When a neutral missing Mo atom (next to 2 S and 4 Se) in MoSSe (Cm, #8) (24-atom cell, from the pure elements) is calculated with PBE+D3(BJ), the formation energy is 5.36 eV.

When a neutral missing Cl atom (site 1 of 2) in Ru2Cl3Br3 (Amm2, #38) (32-atom cell, from the pure elements) is calculated with rVV10, the formation energy is 2.61 eV.

We ran vdW-DF-cx on neutral Ca on the Sr site (site 2 of 2) in Sr4CaCl10 (Immm, #71) (30-atom cell, from the pure elements) (remark: doubtful: it includes the strain energy of another functional's geometry) and found that its formation energy is 0.49 eV.

When a neutral missing Mo atom (next to 3 S and 3 Se) in Mo2SSe3 (P3m1, #156) (24-atom cell, from the pure elements) is calculated with SevenNet-0 (machine-learned potential) (remark: doubtful: it includes the strain energy of another functional's geometry), the formation energy is 4.17 eV.

When a neutral missing Si atom (site 3 of 5) in SnSi7 (Cmm2, #35) (24-atom cell, Sn-rich) is calculated with revPBE (remark: doubtful: it includes the strain energy of another functional's geometry), the formation energy is 3.28 eV.

We ran r²SCAN on neutral Ga on the P site (site 2 of 4) in GaAl3P4 (P1, #1) (32-atom cell, from the pure elements) and found that its formation energy is 3.70 eV.

We ran PBE+D3(BJ) on a neutral missing S atom (site 4 of 7) in Mo3VS7Se (Cm, #8) (24-atom cell, from the pure elements) and found that its formation energy is 3.37 eV.

When a neutral missing Sc atom (6-fold site) in Sr2Sc2CAs2 (P-6m2, #187) (28-atom cell, from the pure elements) is calculated with PET-MAD-S 1.6 (machine-learned potential), the formation energy is 4.45 eV.

When a neutral N vacancy (site 2 of 8) in SnGe3Si2N8 (Pm) (28-atom cell, from the pure elements) is calculated with PET-OMat-S (machine-learned potential), the formation energy is 1.66 eV.

When a neutral Ir vacancy in WRuIr2O8 (Cmmm) (24-atom cell, from the pure elements) is calculated with optB88-vdW (remark: doubtful: it includes the strain energy of another functional's geometry), the formation energy is 1.13 eV.

When a neutral S vacancy in Zn2SSe (P-4m2) (32-atom cell, from the pure elements) is calculated with GGA-PBE, the formation energy is 3.51 eV.

When a neutral O vacancy (site 3 of 8) in MgZnO2 (Cm) (32-atom cell, from the pure elements) is calculated with SevenNet-0 (machine-learned potential), the formation energy is 5.47 eV.